DFT results

Within r²SCAN+rVV10, Tl$_{2}$Au$_{4}$Se$_{3}$ (space group Pmmn, No. 59) is found to have a calculated density of 10.58 g/cm³ and a cohesive energy of the solid of 3.36 eV/atom. Within r²SCAN+U, Al5CrO6(OH)6 (space group Pm) is found to have a mean atomic volume of 7.2 Å³/atom. Within r²SCAN, MnFeGaSe$_{4}$ (space group I$\bar{4}$, No. 82) is found to have a mean atomic volume of 24.7 Å³/atom. Sr3CrO5 (space group P4/mmm) was studied in r²SCAN+U, where its calculated density equals 5.18 g/cm³ and its signed distance to the hull of all other phases (positive above) equals 8 meV atom⁻¹. CsCl-type RbI (space group Pm-3m) was studied in r²SCAN, where its calculated density equals 4.05 g/cm³, its signed distance to the hull of all other phases (positive above) equals 27 meV atom⁻¹ and its cohesive energy of the solid equals 2.70 eV/atom. In the lab, RbI (Fm-3m) shows a cohesive energy of 125 kcal/mol (six-coordinate structure). In the lab, RbI (cubic, Fm-3m) shows a density of 3.55 g/cm³ (298 K). Within r²SCAN, VFe2Al5 (space group I4/mmm) (remark: the magnetic order is undecided) is found to have a magnetic moment per atom of 0.00 Bohr magnetons per atom. Within r²SCAN+rVV10, lutetium hydroxide (Lu(OH)$_{3}$) (space group P6$_{3}$, No. 173) is found to have an enthalpy of formation of -2.09 eV/atom. Within r²SCAN+rVV10, Cs$_{2}$AgPtCl$_{6}$ (space group P4/mmm, No. 123) is found to have an enthalpy of formation of -1.44 eV/atom. Within r²SCAN+rVV10, Ba$_{3}$AsI$_{3}$ (space group P2$_{1}$/m, No. 11) is found to have a magnetic moment per atom of 0.00 Bohr magnetons per atom. Within HSE06, TlHgO2Cl (space group C2/m) is found to have a theoretical band gap of 0.69 eV. Within HSE06, CaBe2Sb2 (space group P-3m1) is found to have a theoretical band gap of 0.75 eV. Within PBE, Rb2LiScF6 (space group Fm-3m) is found to have an enthalpy of formation of -3.32 eV/atom. Ni$_{2}$TaTe$_{2}$S (space group P2$_{1}$/m, No. 11) was studied in r²SCAN+rVV10, where its enthalpy of formation equals -0.51 eV/atom. Within r²SCAN+rVV10, cesium hexafluoroplatinate(IV) (Cs$_{2}$PtF$_{6}$) (space group P$\bar{3}$m1, No. 164) is found to have a calculated density of 5.92 g/cm³, a signed distance to the hull of all other phases (positive above) of -74 meV atom⁻¹ and a cohesive energy of the solid of 3.89 eV/atom. Within PBE, Zr$_{2}$CrAg$_{3}$ (space group Cm, No. 8) is found to have a calculated density of 8.04 g/cm³, a signed distance to the hull of all other phases (positive above) of 290 meV atom⁻¹, a cohesive energy of the solid of 3.82 eV/atom and an electronic density of states at the Fermi level N(E$_{F}$) of 0.68 per eV per atom. Na$_{4}$CdO$_{3}$ (space group P$\bar{1}$, No. 2) was studied in r²SCAN, where its magnetic moment per atom equals 0.00 Bohr magnetons per atom.